Simulation summary

- In4GaAl2P7 (R3m), +1.5% uniaxial strain along [11-20]: PBE calculated E_gap 0.7 eV